First-principles data

Formula, Space group, Theory, Rigidity modulus [GPa], Young's modulus E [GPa]
Ge2 Si4 V3, C222, r2SCAN, 145, 340
spinel HgIn₂S₄, -, r2SCAN+rVV10, 22, 61
pyroxmangite (MnSiO3), P-1, r2SCAN+U, 47, 122
Mg31 O40 Ru1 Zn8, P4/m, r2SCAN, 120, 292
Ca3 Ge3 Zn2, Cmcm, r2SCAN, 42, 101
N39 Ti30 W7, P3̄1m, r2SCAN, 191, 470
Au5 Ca6 Ni1, P4/mmm, r2SCAN, 24, 62
S1 Se2 Y2, Pnma, r2SCAN+rVV10, 37, 96
O4 Pt1 Ru1, Cmmm, r2SCAN, 95, 253
VO(AsO₄)·2H₂O, Pc, r2SCAN+D4, 14, 35
BaCd2Te3, Pmn21, r2SCAN+rVV10, 11, 30
AlV2O4, Fd-3m, r2SCAN, 92, 241